r2SCAN predicts that sigma-5 (310)[001] symmetric tilt grain boundary in fcc Cu with Mo impurity (on a Cu site at a distance of 2.7 Å from the grain boundary plane, 1 solute atom per 0.81 nm² of boundary) (remark: this method missed its lab check) has a solute segregation energy, referenced to a substitutional site in bulk Cu (negative values favour segregation) of -0.22 eV.